Calculated properties

Within transition-state theory on r2SCAN+rVV10, the reaction O-[C6H15Si]* + Ru(EtCp)2 → O-Ru(EtCp)* + [C6H15Si]EtCp (Ru(EtCp)2 = bis(ethylcyclopentadienyl)ruthenium) at a full inhibitor layer of (tert-butyl)(dimethylamino)dimethylsilane (bound by SiMe2(tBu)(NMe2) + H* → SiC6H15* + C2H7N; 2.1 per nm²), less one molecule per cell, on amorphous SiO2 with 4.1 OH/nm² (1.45 nm² cell, gas at 10 Pa) (remark: not checked against measurements; from a constrained structure, not a true saddle; one patch of a glass that a learned potential made; the final products' energy is unknown; the slab has a lower form; with estimated vibrations) is found to have a log10(net TOF / s⁻¹) at 150 °C, without competing reactions of -54.0, a log10(net TOF / s⁻¹) at 250 °C, without competing reactions of -44.4 and a log10(net TOF / s⁻¹) at 350 °C, without competing reactions of -37.7.

Within transition-state theory on r2SCAN+rVV10, the reaction AlCl3 → AlCl3* (between the inhibitors) at a full inhibitor layer of butanethiol (bound by BuSH → C4H9S* + ½ H2; 6.1 per nm²), less one molecule per cell, on bare W(110) slab (1.48 nm² cell, gas at 10 Pa) (remark: not checked against measurements; from a constrained structure, not a true saddle; the inhibitors move aside, over an unknown barrier; the reference layer relaxed to a lower form; the top may be a constrained point on the way into the layer; with estimated vibrations) is found to have a log10(net TOF / s⁻¹) at 150 °C, without competing reactions of -5.3, a log10(net TOF / s⁻¹) at 250 °C, without competing reactions of -4.3 and a log10(net TOF / s⁻¹) at 350 °C, without competing reactions of -3.6.

The reaction O-H* + HfI4 → O-HfI3* + HI at a full inhibitor layer of (dimethylamino)trimethylsilane (bound by SiMe3(NMe2) + H* → SiC3H9* + C2H7N; 2.5 per nm²), less one molecule per cell, on amorphous HfO2 with 6.7 OH/nm² (1.19 nm² cell, gas at 10 Pa) was studied in transition-state theory on ωB97M-V//r2SCAN+rVV10 (remark: not checked against measurements; a higher saddle may lie on the way; a lower path may exist; from a constrained structure, not a true saddle; one patch of a glass that a learned potential made; the rate leaves out the wait in a deeper state, so may be far too fast; the top may be a constrained point on the way into the layer; with estimated vibrations), where its log10(net TOF / s⁻¹) at 150 °C, without competing reactions equals -2.9, its log10(net TOF / s⁻¹) at 250 °C, without competing reactions equals 0.0 and its log10(net TOF / s⁻¹) at 350 °C, without competing reactions equals 2.0.